* GeSiC (P1), Pb substituting for Ge (site 3 of 4), 1 in 8: r²SCAN substitution energy E_sub 1.34 eV
* 3R-copper indium oxide, lutetium substitutional on indium (Lu_In), 1 of 7 replaced: SevenNet-l3i5 (machine-learned potential) substitution energy E_sub -5.18 eV
* TaCo2Cu (P4/mmm, #123), zirconium substitutional on tantalum (Zr_Ta), 1 of 8 replaced: HSE substitution energy E_sub -0.41 eV
* Nb2WS4Se2, antimony substitutional on selenium (Sb_Se) in a sheet, 1 of 8 replaced: vdW-DF3-opt2 (remark: doubtful: it includes the strain energy of another functional's geometry) substitution energy E_sub 1.63 eV
* Mg6ZnAl (P-6m2, #187), germanium substitutional on aluminum (Ge_Al), 1 of 6 replaced: DFT-LDA (remark: doubtful: it includes the strain energy of another functional's geometry) substitution energy E_sub -0.38 eV
* MgIn2GeN4 (I-42m, #121), zinc substitutional on magnesium (Zn_Mg), 1 of 4 replaced: HSE substitution energy E_sub 1.54 eV
* Ta2NbMoS8 (Pmm2, #25), bromine substitutional on sulfur (Br_S) (next to 2 Mo and 1 Ta), 1 of 16 replaced: PET-OMAD-S (machine-learned potential) (remark: doubtful: it includes the strain energy of another functional's geometry) substitution energy E_sub 0.13 eV
* Nb6Zn7 (R-3m, #166), indium substitutional on zinc (In_Zn) (6-fold site), 1 of 28 replaced: HSE substitution energy E_sub 0.19 eV
* mercury telluride (P3221, #154), bismuth substitutional on mercury (Bi_Hg), 1 of 12 replaced: r²SCAN substitution energy E_sub 0.65 eV
* Rb2KRhF6 (Fm-3m, #225), thallium substitutional on potassium (Tl_K), 1 of 4 replaced: GGA-PBEsol substitution energy E_sub 2.57 eV
* γ-TiAl (P4/mmm), Hf substituting for Ti, 1 in 16: HSE substitution energy E_sub 0.26 eV
* ordered GaTe0.25S0.75 (Cm, #8), phosphorus substitutional on sulfur (P_S) (site 1 of 3), 1 of 12 replaced: r2SCAN+D4 substitution energy E_sub 1.69 eV
* ZrPtIn5 (P4/mmm), Pb substituting for In (11-fold site), 1 in 20: GGA-PBEsol substitution energy E_sub 0.80 eV
* ordered Ga0.5Al0.5As (P3m1, #156), tin substitutional on gallium (Sn_Ga) (site 1 of 3), 1 of 12 replaced: GGA-PBEsol substitution energy E_sub 1.17 eV
* MgCd3S3Te (Cm), Bi substituting for Te (next to 3 Cd and 1 Mg), 1 in 4: HSE (remark: doubtful: it includes the strain energy of another functional's geometry) substitution energy E_sub 2.22 eV
* gamma-TaNO, germanium substitutional on tantalum (Ge_Ta) (next to 3 N and 3 O), 1 of 12 replaced: GGA-PBEsol (remark: doubtful: it relaxed to a cell whose proportions differ from the given one's by over 8%) substitution energy E_sub 5.82 eV
* tungstenite (tungsten disulfide) (P63/mmc, #194), gadolinium substitutional on tungsten (Gd_W), 1 of 8 replaced: r2SCAN+D3(BJ) substitution energy E_sub 1.51 eV
* GaB2P2Sb (P3m1, #156), arsenic substitutional on phosphorus (As_P) (next to 3 B and 1 Ga), 1 of 8 replaced: PET-OMat-S (machine-learned potential) substitution energy E_sub 0.07 eV
* HfZr2Se3Te3, arsenic substitutional on tellurium (As_Te) (site 3 of 3) in a sheet, 1 of 9 replaced: optB88-vdW (remark: doubtful: it includes the strain energy of another functional's geometry) substitution energy E_sub 0.77 eV
* Mo4InGeC2 (P-6m2, #187), chlorine substitutional on carbon (Cl_C), 1 of 8 replaced: PET-OMat-S (machine-learned potential) substitution energy E_sub 3.07 eV
* SrLaNiO4 (Cmcm), Zr substituting for La, 1 in 4: r2SCAN+rVV10 (remark: doubtful: it includes the strain energy of another functional's geometry) substitution energy E_sub -0.70 eV
* Ti4MnCu (P4/mmm, #123), zirconium substitutional on titanium (Zr_Ti) (13-fold site), 1 of 16 replaced: HSE substitution energy E_sub 0.54 eV
* platinum diselenide, aluminum substitutional on platinum (Al_Pt) in a sheet, 1 of 12 replaced: vdW-DF3-opt1 (remark: doubtful: it includes the strain energy of another functional's geometry) substitution energy E_sub -0.63 eV
* face-centered cubic rhodium, aluminum on a lattice site (Al_Rh), 1 of 27 replaced: PET-OMAD-S (machine-learned potential) substitution energy E_sub -1.74 eV
* Ba2MgAu6Si (R-3m, #166), palladium substitutional on gold (Pd_Au), 1 of 18 replaced: r2SCAN+SOC (remark: doubtful: it includes the strain energy of another functional's geometry) substitution energy E_sub -0.17 eV
* strontium mononitride (C2/m, #12), phosphorus substitutional on nitrogen (P_N) (6-fold site), 1 of 16 replaced: BEEF-vdW (remark: doubtful: it includes the strain energy of another functional's geometry) substitution energy E_sub -0.36 eV
* CuIn3P2S2 (P-4m2, #115), bismuth substitutional on sulfur (Bi_S), 1 of 8 replaced: r2SCAN+rVV10 substitution energy E_sub 2.34 eV
* α-PbO2 (Pbcn), Al substituting for Pb, 1 in 8: PET-OMat-S (machine-learned potential) substitution energy E_sub -3.28 eV
* FeGe2 (I4/mcm), Os substituting for Fe, 1 in 8: PET-OMat-S (machine-learned potential) substitution energy E_sub 0.44 eV
* AcZn2PN4 (I-42m, #121), oxygen substitutional on nitrogen (O_N), 1 of 16 replaced: HSE (remark: doubtful: it includes the strain energy of another functional's geometry) substitution energy E_sub -0.97 eV
* Ba2Sr3InGa5 (P-6m2, #187), lead substitutional on gallium (Pb_Ga) (3-fold site), 1 of 20 replaced: HSE (remark: doubtful: it includes the strain energy of another functional's geometry) substitution energy E_sub 0.01 eV
* Ag4BiSb (F-43m, #216), silicon substitutional on bismuth (Si_Bi), 1 of 4 replaced: DFT-LDA (remark: doubtful: it includes the strain energy of another functional's geometry) substitution energy E_sub 1.68 eV